Relaxed structures from a DFT study of the reaction Si2Cl6* → 2 SiCl3* on Si-terminated tetragonal MoSi2(112) precovered with 4.8 Br per nm²

They can include metastable forms and reference structures, such as a clean host or a free molecule. Learned potentials proposed many of the starting structures, and made any amorphous part.

A slab (Br6Mo24Si60), relaxed in rev-vdW-DF2 with the first 48 atoms held:
90
Lattice="12.8556 0 0 -3.222 9.6417 0 0 0 27.5" pbc="T T F"
Si 3.178 3.18 6
Si 9.606 3.18 6
Si -0.039 6.394 6
Si 6.389 6.394 6
Si 3.172 9.608 6
Si 9.6 9.608 6
Si 5.609 2.397 6.673
Si 12.036 2.397 6.673
Si 2.392 5.611 6.673
Si 8.82 5.611 6.673
Si -0.825 8.825 6.673
Si 5.603 8.825 6.673
Mo 1.581 1.583 7.321
Mo 8.009 1.583 7.321
Mo 4.793 4.797 7.321
Mo 11.22 4.797 7.321
Mo 1.576 8.011 7.321
Mo 8.004 8.011 7.321
Si 3.982 0.769 7.968
Si 10.41 0.769 7.968
Si 0.765 3.983 7.968
Si 7.193 3.983 7.968
Si 3.977 7.197 7.968
Si 10.404 7.197 7.968
Si 3.196 3.199 8.641
Si 9.624 3.199 8.641
Si -0.02 6.413 8.641
Si 6.407 6.413 8.641
Si 3.191 9.627 8.641
Si 9.619 9.627 8.641
Mo 5.597 2.385 9.289
Mo 12.024 2.385 9.289
Mo 2.38 5.599 9.289
Mo 8.808 5.599 9.289
Mo -0.836 8.813 9.289
Mo 5.591 8.813 9.289
Si 1.57 1.571 9.937
Si 7.997 1.571 9.937
Si 4.781 4.785 9.937
Si 11.209 4.785 9.937
Si 1.564 7.999 9.937
Si 7.992 7.999 9.937
Si 4 0.787 10.609
Si 10.428 0.787 10.609
Si 0.784 4.001 10.609
Si 7.212 4.001 10.609
Si 3.995 7.215 10.609
Si 10.423 7.215 10.609
Mo 3.195 3.176 11.258
Mo 9.609 3.2 11.266
Mo -0.024 6.418 11.27
Mo 6.418 6.406 11.268
Mo 3.178 9.627 11.292
Mo 9.629 9.607 11.294
Si 8.828 5.637 11.833
Si -0.798 2.399 11.858
Si 5.569 2.429 11.87
Si 2.418 5.6 11.858
Si -0.838 8.821 11.935
Si 5.612 8.818 11.861
Si 8.065 1.56 12.605
Si 11.212 4.794 12.644
Si 1.636 7.975 12.559
Si 1.618 1.576 12.736
Si 8.014 8.012 12.738
Si 4.807 4.792 12.78
Mo 10.406 0.805 13.112
Mo 0.784 4.024 13.118
Mo 4.029 7.222 13.131
Mo 4.048 0.757 13.226
Mo 7.243 4.029 13.175
Mo 10.446 7.155 13.215
Si 12.688 0.33 13.843
Si 9.611 3.124 13.848
Si 3.098 3.329 13.798
Si -0.026 6.272 13.85
Si 6.404 6.399 13.862
Si 3.187 9.43 13.92
Si 6.195 2.095 14.26
Si 8.908 5.539 14.29
Si 11.939 2.684 14.506
Si 2.602 5.614 14.505
Si 5.842 8.748 14.472
Si 0.209 8.454 14.609
Br -2.683 8.601 15.6
Br 3.738 1.997 15.696
Br 5.805 8.768 16.747
Br 11.981 2.591 16.778
Br 2.724 5.369 16.761
Br 0.656 8.36 16.835
